- H-terminated Ge(110), reaction SiH2Cl2(g) + H* → SiH2Cl* + HCl(g) (exchange with a surface group; the two bonds swap partners) at a surface Ge atom, periodic surface cell, 1.36 nm²: r2SCAN+rVV10 formed Si-Ge bond length in the final state (FS) 2.39 Å
- clean Ge(001)-(2×1), reaction Si2H6(g) → Si2H5* + H* (dissociative adsorption; Si2H5 goes to the Ge atom and H to the Si atom) at the two atoms of one dimer (bare Ge and bare Si), periodic surface cell, 2.56 nm²: r2SCAN+rVV10 formed Si-Ge bond length in the final state (FS) 2.38 Å, formed H-Si bond length in the final state (FS) 1.49 Å